| Formula | Space group | Case | Theory | Cleavage energy [J/m2] |
|---|---|---|---|---|
| InSbTe3 | No. 160 | 2D slab, 2-layer slab | PBE+D3(BJ) | 0.48 |
| BiSbSe3 | No. 160 | 2D slab, layer count 1 | PBEsol+D3(BJ) | 0.71 |